DFT results

According to r2SCAN+rVV10//rev-vdW-DF2, CCHCC(ads) → CCHC(ads) + C(ads) on Ir(211) (remark: not checked against measurements) has a reaction energy for separately adsorbed reactants and products of -0.50 eV.